Calculated properties

compound  case  functional  remark  trap level E_t(+2/+1) measured from E_V of the WSe₂ monolayer [eV]  thermodynamic (+2/+1) charge-state transition level below the CB minimum of single-layer WSe₂ [eV]  (+2/+1) charge transition level above the VBM of amorphous Al₂O₃ [eV]  trap depth below the conduction band of amorphous Al₂O₃, +2/+1 transition [eV]
near-interface V_O, amorphous Al₂O₃ on 1L WSe₂  a-Al₂O₃ side, 2.1 Å from interface 1, site with 3 Al nearest neighbors  HSE06+D3(BJ)  one site in one model; one charge is only metastable; not converged with the cell's size; a lower structure may be missing; this method missed its lab check  2.10  -0.35  4.48  0.96